[LAK on r²SCAN geometries] amorphous In-Ga-Zn oxide (In:Ga:Zn = 1:4:1), O atom (bonded to 3 Ga; 3.66 Å from the defect) at an O vacancy (charge 0; the missing O was bonded to 2 Ga and 1 Zn; nearest metals Ga at 1.5 Å, Ga at 1.6 Å, Zn at 2.7 Å, Ga at 3.0 Å and Ga at 3.5 Å) (remark: such values missed their lab check; a learned potential made the glass): quadrupole coupling C_Q of ¹⁷O = 4.57 MHz
[PBEsol on r²SCAN geometries] NbSi2 [P6222], La on Si's site (remark: not checked against measurements): solution energy (against bulk La and bulk Si) = 4.39 eV
[TASK] a Si dangling bond (backed by three N) with Sb in place of the Si near the interface of Si3N4 on the polar faces of Al0.25Ga0.75N, 5.1 Å into the amorphous Si3N4 from interface 2, the N face, (000-1), of Al0.25Ga0.75N against Si3N4 (remark: one site in one model; shallow levels aren't counted; its depth differs with its charge): stable charge with the Fermi level at the VBM of Al0.25Ga0.75N = 2 e, stable charge with the Fermi level at the CBM of Al0.25Ga0.75N = -2 e
[ωB97M-V/SMD//B3LYP-D4 with 12 explicit outer waters] acid dissociation [Bi(C6H5O2)(H2O)7]²⁺ ⇌ [Bi(C6H4O2)(H2O)3]⁺ + 4 H2O + H⁺ in water, ligand, in any protonation state: catecholate (remark: this method missed its lab check; the method's mean absolute error on like measurements is 1.6 log units): pKa at 25 °C = -1.5, standard Gibbs energy of reaction at 25 °C = -8.6 kJ/mol
[r²SCAN+rVV10//rev-vdW-DF2] Zn(C2H5)2 adsorbed on Mo(110) precovered with 3.6 N(CH3)2 per nm², 1.12 nm² cell (remark: the same calculation in rev-vdW-DF2 missed its lab check on clean surfaces; the layer rearranges into a higher form than its reference, and a lower one may exist; an adsorbed state may be short-lived): adsorption energy (negative if bound) = -0.83 eV
[r²SCAN+rVV10 with spin–orbit coupling] NH2_Te defect in free-standing single-layer 2H-MoTe2 (remark: such values missed their lab check): transition level above valence band (+1/0) = 0.54 eV, transition level below conduction band (+1/0) = 0.49 eV, transition level relative to the vacuum level (+1/0) = -4.40 eV
[rev-vdW-DF2] decomposition SiI2CH3* → CH3* + SiI2* on MoSi2(110) (tetragonal, Mo/Si-terminated) (remark: not checked against measurements): reaction energy (each species adsorbed separately) = 0.75 eV
[ωB97M-V//r²SCAN+rVV10] hydroxylated monoclinic HfO2(-111) surface with terminal and bridging OH densities of 2.3 and 2.3 nm⁻², respectively, reaction O-SiH2(NHtBu)* + H2O → O-SiH2(OH)* + tBuNH2 (co-reactant's ligand exchange; following O-H* + SiH2(NHtBu)2 → O-SiH2(NHtBu)* + tBuNH2; the grafted Si is bonded to two O of the surface), 1.31 nm² cell (remark: not checked against measurements): adsorption energy before reaction (negative if bound) = -1.37 eV, reaction energy (from the separated reactants to the separated products, at the best site found) = -0.48 eV
[DFT-LDA] bilayer of GaSe-type Ga2SSe (Se-Ga-Ga-S from the bottom) on SnS2 sliding from AbC AbbA to AbC BccB stacking, sites lettered from the bottom, anions in capitals, strained to a common lattice (remark: not checked against measurements): lattice constant = 3.620 Å, change in the electrostatic potential step (vacuum above minus below) = 6.8 mV, switchable 2D polarization (half the magnitude of the change in the vertical dipole per area) = 0.030 pC/m, sliding barrier (out of AbC AbbA stacking) = 17.17 meV per unit cell, sliding barrier per area (out of AbC AbbA stacking) = 1.513 meV/Å², sliding barrier (out of AbC BccB stacking) = 16.35 meV per unit cell
[DD-PBE0 on HSE06 geometries] alpha-gallium nitride, iron-on-gallium substitution complexed with an arsenic-on-nitrogen substitution (Fe_Ga–As_N), charge +1, spin 2, about C3v symmetry, nucleus: Ga with 4 N at 1.92 to 1.98 Å, 2.85 Å from the atom with the most spin, mean of 3 alike (remark: may be spin-contaminated; the isotropic part lacks core polarization): isotropic ⁶⁹Ga hyperfine coupling a = 6.27 MHz, axial ⁶⁹Ga hyperfine coupling b (A∥ = a + 2b) = 0.82 MHz
[HSE06 ΔSCF on r²SCAN+rVV10 geometries] hydroxylated monoclinic ZrO2(-111) surface (4.5 bridging OH/nm²), surface O atom (bonded to 2 Zr, and to Zr of the adsorbate; 0.3 Å below the adsorbate-free surface's top heavy atom; one of 2 alike) beside the adsorbed product of the step O-H* + (O)2Zr(C5H5)(NMe2)* → (O)3Zr(C5H5)* + HNMe2 (earlier: ZrCp(NMe2)3 binds at O-H and loses NMe2 as HNMe2, then the grafted group loses NMe2 as HNMe2 to another O-H), coverage 0.75 per nm² (remark: its lab check passed, but had no case like this; the product may have lower forms): core-level O 1s binding energy (from the vacuum level of the adsorbate-free surface, calibrated to one measured line) = 534.82 eV, core-level O 1s binding-energy shift (relative to the substrate's own line) = 0.19 eV
[LAK on r²SCAN geometries] amorphous indium gallium zinc oxide with an atomic ratio of In:Ga:Zn = 3:1:2, O atom (bonded to 3 In and 1 Zn; 3.63 Å from the defect) at interstitial H (charge +1; as a hydroxyl; nearest metals Zn at 2.5 Å, In at 2.5 Å, In at 2.8 Å, In at 2.9 Å and Ga at 2.9 Å) (remark: such values missed their lab check; a learned potential made the glass): quadrupole coupling C_Q of ¹⁷O = -1.45 MHz
[ωB97X-D3(BJ)] bimolecular gas-phase exchange GeCl4 + GeH4 → GeHCl3 + GeH3Cl: Ge-Cl distance (reacting bond in the first reactant) = 2.11 Å, Ge-Cl Mayer bond order (reacting bond in the first reactant) = 1.12, Hirshfeld charge on the Ge in the first reactant = 0.42 e, Ge-H distance (reacting bond in the second reactant) = 1.53 Å, Ge-H Mayer bond order (reacting bond in the second reactant) = 0.96, Hirshfeld charge on the Ge in the second reactant = 0.24 e
[LAK on r²SCAN geometries] amorphous indium-gallium oxide (1:1 In:Ga), Ga atom (bonded to 4 O at 1.81 to 1.93 Å), defect-free, quenched sample 5 (remark: such values missed their lab check; a learned potential made the glass): quadrupole coupling C_Q of ⁷¹Ga = -26.7 MHz
[r2SCAN meta-GGA] Hf0.5Zr0.5O2 (orthorhombic, Pca21, polar) with 6.25% of the anions replaced by S, stress-free, one quasi-random Hf16Zr16O60S4 cell, uniform polarization reversal with the polar and spacer layers swapping roles (remark: the same calculation in r2SCAN+rVV10 missed its lab check; real films switch at far lower fields): intrinsic coercive field from the path's steepest slope (forward) = 17.0 MV/cm, intrinsic coercive field from the path's steepest slope (backward) = 7.8 MV/cm
[RPBE on rescaled r²SCAN geometries] iridium (Ir) [Fm-3m], cleavage fracture on a (111) plane decorated with Cr_Ir substitutional defects, 3.91 Cr per nm² or 1 per 4 primitive cells of the plane, neutral cell, cut between atomic planes 2.22 Å apart (remark: the same calculation in r2SCAN missed its lab check): change in the relaxed work of separation per Cr atom (its segregation energy from the crystal to the new surface, negative if it embrittles) = 0.42 eV, relative change in the relaxed work of separation (from the pure crystal's) = 6.1 %
[DD-PBE0 on HSE06 geometries] wurtzite aluminum nitride, vacancy on the nitrogen sublattice complexed with a zirconium-on-aluminum substitution (V_N–Zr_Al), charge -1, spin 1/2, about Cs symmetry, nucleus: Zr with 4 N at 2.12 to 2.86 Å, part of the defect and with the most spin (remark: hardly checked against measurements for such a metal; much of the isotropic part may be the PAW potential's error; the isotropic part is numerically unsure by about 3 MHz; the orbital term is left out, and may be large; the isotropic part lacks core polarization): isotropic ⁹¹Zr hyperfine coupling a = -7.16 MHz
[HSE06 on r²SCAN+rVV10 geometries] GaN, layered hexagonal, buckling suppressed by constraint, In dopant on 8.33% of cation sites, clamped to the wurtzite phase's (0001) plane at -2% biaxial strain, one quasi-random Ga44In4N48 cell (remark: this method missed its lab check): computed band gap (counting any defect levels) = 2.99 eV
[ωB97M-V/SMD//B3LYP-D4 with 12 explicit outer waters] reaction [Ga(H2O)6]³⁺ + C5H10NO2S⁻ ⇌ [Ga(C5H10NO2S)(H2O)4]²⁺ + 2 H2O in aqueous solution, ligand, in any protonation state: L-methioninate (remark: this method missed its lab check; the method's mean absolute error on like measurements is 2.5 log units): log10 of the binding constant at 25 °C = 9.0, standard Gibbs energy of reaction at 25 °C = -51.5 kJ/mol
[HSE06 ΔSCF on r²SCAN geometries] amorphous indium-zinc oxide (1:5 In:Zn), O atom (neighbours Zn at 1.94 Å (which has 4 O), Zn at 2.04 Å (4 O), Zn at 2.05 Å (5 O), In at 2.06 Å (5 O)), defect-free, quenched sample 4 (remark: not checked against measurements; a learned potential made the glass): core-level O 1s binding-energy shift (relative to its element's mean in the defect-free film) = 0.09 eV
[ωB97M-V//r²SCAN+rVV10] AsH3 adsorbed on bare β-Si3N4(0001), coverage 0.67 per nm², intact (remark: not checked against measurements; the surface is metastable, as it has a lower form; at best metastable, as a reacted form is lower in r2SCAN+rVV10): adsorption energy (negative if bound) = -1.55 eV
[transition-state theory on r²SCAN+rVV10] HfSiO4 in the amorphous state, reaction Si-O + HBr → Si-Br + H-O of one molecule with one Si-O bond, at one 1.6 Å bond picked for a low transition state and for a low product, with the attacked Si bonded to 4 O, and the leaving O to 2 Si at an angle of 130° to the bond (remark: not checked against measurements; a learned potential made the glass; other bonds change too; the highest of 2 saddles; includes the molecule's move from another atom, where it may react more easily; the attacked bond doesn't fully break; a higher saddle may lie on the way; no tunnelling or back reaction): log10 of the prefactor in s⁻¹ (including the zero-point term, 25 °C) = 13.1, log10 of the prefactor in s⁻¹ (including the zero-point term, 400 °C) = 12.9, log10 of the prefactor in s⁻¹ (including the zero-point term, 900 °C) = 12.8
[RPBE//rev-vdW-DF2] AlCl* → Al* + Cl* on RuAl(110) (Al/Ru termination): activation barrier from the adsorbed reactant = 0.93 eV, energy of the transition state relative to the gas-phase reactant = -1.70 eV
[PBEsol on r²SCAN geometries] purple plague (AuAl2) [Fm-3m], zirconium diffusion via vacancies, on Al's site, paired with a vacancy of Al (remark: the same calculation in r2SCAN missed its lab check): activation energy of diffusion at a fixed vacancy concentration = 0.66 eV
[harmonic transition-state theory on RPBE//rev-vdW-DF2] the reaction H2O* → OH* + H* on Ru(0001) precovered with 6.9 CH3 per nm², 1.02 nm² cell (remark: the reactant is unbound in this method, so this means little): log10 of the forward rate constant in s⁻¹ (200 °C) = 7.7, log10 of the forward rate constant in s⁻¹ (300 °C) = 8.5, log10 of the forward rate constant in s⁻¹ (400 °C) = 9.1
[r2SCAN meta-GGA] amorphous indium gallium zinc oxide with an atomic ratio of In:Ga:Zn = 3:1:1, H atom (neighbours Ga at 1.58 Å (which has 3 O), In at 2.23 Å (4 O); nearest O at 2.29 and 2.47 Å) at an O vacancy with one H 3.0 Å away (charge 0; as H on metal; the missing O was bonded to 2 In, 1 Ga and 1 Zn; the metals nearest to the vacant site are In at 2.0 Å, In at 2.1 Å, In at 2.5 Å, Zn at 2.6 Å and Ga at 3.2 Å) (remark: a learned potential made the glass; this form is never the stable one in HSE06): net s spin on the atom (in its PAW sphere) = 0.013 electrons
[LAK on r²SCAN geometries] amorphous In-Ga-Zn oxide (In:Ga:Zn = 1:2:1), Ga atom (bonded to 4 O at 1.81 to 1.87 Å) (the lower in coupling of 2 such), defect-free, quenched sample 6 (remark: such values missed their lab check; a learned potential made the glass): quadrupole coupling C_Q of ⁷¹Ga = 10.6 MHz
[harmonic transition-state theory on r²SCAN+rVV10//rev-vdW-DF2] elementary step CH4* + * → CH3* + H* on Ni2Al3(10-11) with Al termination (remark: the same calculation in rev-vdW-DF2 missed its lab check on barriers): log10 of the forward rate constant in s⁻¹ (200 °C) = -0.6, log10 of the forward rate constant in s⁻¹ (300 °C) = 1.2, log10 of the forward rate constant in s⁻¹ (400 °C) = 2.5, log10 of the backward rate constant in s⁻¹ (300 °C, per site at unit coverages) = -2.1, log10 of the reaction probability per collision from the gas (300 °C) = -9.9
[transition-state theory on r²SCAN+rVV10] SiO2 (amorphous, ordinary density, from bond switching), one HCl molecule, at one cell's bottleneck, in a ring of 9 Si and 9 O atoms, centred 1.92 Å from the nearest atom of the undisturbed glass, closest contact H to O 2.20 Å (remark: not checked against measurements; the glass is a bond-switching model; uncertain by an order of magnitude or more; a real film may be far more permeable): log10 of the permeability in mol/(m s Pa) (that cell's, dilute gas, 200 °C) = -29.9, log10 of the permeability in mol/(m s Pa) (that cell's, dilute gas, 400 °C) = -25.5, log10 of the permeability in mol/(m s Pa) (that cell's, dilute gas, 900 °C) = -20.9
[HISS] N on O's site near the interface of amorphous SiO2 on amorphous InGaZnO4, 1.3 Å into the amorphous InGaZnO4 from interface 1 (remark: one site in one model; a metastable level in HSE06; the glass itself may hold the carrier; includes a wider rearrangement of the stack; an unsure charge correction; the same calculation in HSE06 missed its lab check): transition level above valence band of amorphous InGaZnO4 (+5/+4) = 3.50 eV
[LAK on r²SCAN geometries] O-doped InSb (F-43m, 9.0×10²⁰ cm⁻³, 6.25% of Sb sites substituted), periodic array of neutral dopants, at the undoped r2SCAN+rVV10 lattice, no spin-orbit coupling (remark: not checked against measurements; its carriers are neither clearly free nor bound): computed mean energy of the impurity band in the gap (above the valence band edge) = 0.42 eV, computed bottom of the impurity band in the gap (above the valence band edge) = 0.00 eV, computed top of the impurity band in the gap (above the valence band edge) = 0.60 eV, filling of the impurity band in the gap = 50 %, share on O of the impurity band in the gap = 5 %, share on O's neighbors of the impurity band in the gap = 30 %
[r2SCAN meta-GGA] titanium silicon carbide (Ti3SiC2) [P6_3/mmc], interstitial hydrogen atom (H_i), another low site, H next to 3 Ti and 3 Si and 1 C, 2.03 Å from the nearest ideal Si site: vibrational energy ħω of H in the fixed host (lowest of three modes) = 86 meV, vibrational energy ħω of H in the fixed host (middle of three modes) = 86 meV, vibrational energy ħω of H in the fixed host (highest of three modes) = 122 meV